First-principles data

With rev-vdW-DF2, we obtain for solid Ti(C15H27Si)2 (C15H27Si has SMILES Cc1c(C)c([Si](C)(C)C(C)(C)C)[c-](C)c1C) (ordered model of a disordered molecular solid, P21/c symmetry, primitive-cell Z = 2) a mean Ti-C bond length of 2.355 Å, a shortest intermolecular C-H contact of 2.58 Å, a shortest intermolecular H-H contact of 2.29 Å and a shortest intermolecular C-C contact of 3.57 Å.